Computed values

* electron-impact ion-pair formation from gas-phase SeOF giving SeO⁺ and F⁻: CCSD(T)//ωB97X-D3(BJ) (remark: not checked against measurements) thermochemical threshold energy at 0 K 9.93 eV
* gas-phase reaction Mo(NtBu)2(NMe2)2 + NH3 → Mo(NtBu)2(NH2)(NMe2) + HNMe2: ωB97M-V//PBE0-D3(BJ) (remark: not checked against measurements; the barrier from the reactants' complex may be much higher) activation enthalpy at 298 K (one step, from separated reactants) 50.2 kJ/mol, Gibbs energy of activation at 298 K and 1 bar (one step, from separated reactants) 98 kJ/mol, Gibbs energy of activation at 500 K and 1 bar (one step, from separated reactants) 130 kJ/mol, Gibbs energy of activation at 700 K and 1 bar (one step, from separated reactants) 162 kJ/mol